Computed values

| crystal | symmetry | theory | shear modulus G [GPa] | elastic modulus [GPa] |
|---|---|---|---|---|
| Fe5Co2Al | Pmma | DFT-r2SCAN | 94 | 238 |
| alpha-GaF3 | - | r²SCAN+rVV10 | 53 | 119 |
| CaLiB10 | Cmmm | DFT-r2SCAN | 84.5 | 213 |
| WSb2O6 | P21/c | DFT-r2SCAN | 36 | 88 |